DFT results

Th2CAs [#227] by r²SCAN+rVV10 -> crystallographic density Dx 9.97 g/cc, decomposition energy (negative if stable) 7 meV/atom, cohesive energy 6.88 eV/atom, DOS at the Fermi level 0.34 per eV per atom
Fe3AlSi2 [#191] by r2SCAN meta-GGA -> formation enthalpy -0.21 eV/atom
Ru3Pt2 [#194] by r2SCAN meta-GGA -> crystallographic density Dx 16.17 g/cc, decomposition energy (negative if stable) 15 meV/atom, cohesive energy 6.06 eV/atom, DOS at the Fermi level 0.79 per eV per atom
TlAgMgCdSe4 (0 1 0) [#7] by r2SCAN meta-GGA -> ionization potential 6.00 eV
GdTiO3 [Pnma] by r2SCAN meta-GGA -> crystallographic density Dx 7.16 g/cc, decomposition energy (negative if stable) 2 meV/atom, cohesive energy 6.94 eV/atom
Sc3IrO6 [R-3] by r2SCAN meta-GGA -> modulus of rigidity 64 GPa, elastic modulus 174 GPa
MnTiO4 [#65] by r2SCAN meta-GGA -> modulus of rigidity 125 GPa, elastic modulus 319 GPa
Ho2Hf2O7 pyrochlore by HSE06 hybrid DFT (remark: 4f levels left out) -> computed E_gap 4.55 eV
Ni5ZnGe3 (10-12) [#193], no spin by r2SCAN meta-GGA -> surface energy γ 1.19 J m⁻²
Bi2O3 [#227] by r2SCAN meta-GGA -> modulus of rigidity 19 GPa, elastic modulus 47 GPa [experiment: Bi2O3 (β (tetragonal)): Young's modulus 90 GPa (490 nm film on fused quartz, (021) oriented, nanoindentation)]
RbSr6InNb16O32 [Pm] by r2SCAN meta-GGA -> average volume per atom 13.9 Å3/atom
CdZnMn2Te4 [#111] by r²SCAN+rVV10 -> crystallographic density Dx 5.34 g/cc, decomposition energy (negative if stable) 20 meV/atom, cohesive energy 3.02 eV/atom
RuZnSn (0 1 0) [#63] by RPBE -> energy of hydrogen adsorption with the revised Perdew–Burke–Ernzerhof (RPBE) functional 0.07 eV
BaO [#194] by r2SCAN meta-GGA -> self-trapping energy EST of a hole 0.32 eV, position of the hole polaron level relative to the valence band edge 1.29 eV
Bi2Mg16Cd7Te23 [P1] by HSEsol -> computed SOC-corrected band gap 0.80 eV, decomposition energy (negative if stable) 59 meV/atom
NbGaAl [Imm2] by r2SCAN meta-GGA -> average volume per atom 16.2 Å3/atom
ZrTiN2 [#123] by r2SCAN meta-GGA -> average volume per atom 10.9 Å3/atom
CdIn2GeN4 [#82] by HSE06 hybrid DFT -> computed E_gap 1.02 eV
ZrCuSi2 [#129] by r2SCAN meta-GGA -> crystallographic density Dx 5.66 g/cc, decomposition energy (negative if stable) 23 meV/atom, cohesive energy 5.27 eV/atom, DOS at the Fermi level 0.36 per eV per atom
Sc4Ti3O12 [P-1] by HSE06 hybrid DFT -> computed direct gap Eg^dir 4.61 eV, crystallographic density Dx 4.22 g/cc, decomposition energy (negative if stable) 31 meV/atom
Ta2S [#57] by r2SCAN meta-GGA -> magnetic moment 0.00 μ_B/atom
RbThAgPo3 [Cmcm] by HSE06 hybrid DFT -> computed E_gap 1.45 eV
MgAl4As4Te (1 1 0) [#36] by r²SCAN+rVV10 -> surface energy γ 0.75 J m⁻²
MgAl2Ta2WN6 [Cmcm] by r2SCAN meta-GGA -> formation enthalpy -1.28 eV/atom